First-principles data

Task: estimate the r²SCAN+D4 result for BiAs (bismuth arsenide) (R3).
Answer: total magnetic moment per atom 0.00 μB per atom

Task: estimate the r²SCAN+rVV10 result for ZnTe (zinc telluride) (Pa-3).
Answer: total magnetic moment per atom 0.00 μB per atom

Task: estimate the r²SCAN result for the (10-12) surface of ZrTaN2 (P63/mmc).
Answer: E_vac − EF 3.54 eV

Task: estimate the RPBE result for the (010) face of intermetallic Sm2Ni2In (Cmmm).
Answer: Ead of C using RPBE 2.47 eV

Q: What does RPBE give for PbBiTe3 (lead bismuth telluride) (R3m) (remark: on (0001))?
A: The DFT-RPBE potential of zero charge (pzc) is 0.54 V and the areal double-layer capacitance Cdl from DFT-RPBE is 13.8 μF/cm².

Q: What does r²SCAN give for the (11-1) surface of KLiGdF5 (P21/c)?
A: The surface energy γ is 0.40 J m⁻².

Q: What does r²SCAN give for the (100) face of spinel Ga2MgO4 (remark: may be polar)?
A: The surface energy γ is 2.09 J m⁻².

Task: estimate the r²SCAN+rVV10 result for the (10-10) surface of BeSi4Te (P3m1) (remark: may be polar).
Answer: surface energy γ 1.22 J m⁻²

Q: What does the study of adsorption in HSE06 (starting from r²SCAN+rVV10's structures) give for the (001) face of Ga7Se10 (gallium selenide) (C2)?
A: The adsorption energy E_ads of CO calculated with the HSE06 hybrid functional is -0.05 eV.

Q: What does r²SCAN+rVV10 give for BiGeRh3 (P-6m2)?
A: The atomic volume is 16.9 Å³ per atom.

Task: estimate the r²SCAN result for Cu at infinite dilution in Fe3CoB8 (iron cobalt boride) (Pm).
Answer: solution energy of Cu relative to its pure element 1.91 eV, Cu dissolution enthalpy under solute-saturated conditions 1.91 eV, volume change per Cu solute atom 3.2 Å3 and excess of the dissolution enthalpy at saturation over its element-referenced value 0.00 eV

Task: estimate the r²SCAN result for intermetallic MoCoIr2 (Cmcm).
Answer: bulk modulus B 303 GPa

Q: What does r²SCAN+rVV10 give for In7AlP8 (indium aluminum phosphide) (F-43m)?
A: The formation enthalpy is -0.39 eV atom⁻¹.

Task: estimate the r²SCAN result for Ti2VN3 (titanium vanadium nitride) (P63/mmc).
Answer: bulk modulus B 264 GPa

Q: What does HSE give for HfS5Sb2 (R-3m)?
A: The calculated E_gap is 0.84 eV.

Task: estimate the r²SCAN+U+rVV10 result for LiCrF6 (P-1).
Answer: ρ 2.74 g cm⁻³ and energy relative to competing phases 27 meV atom⁻¹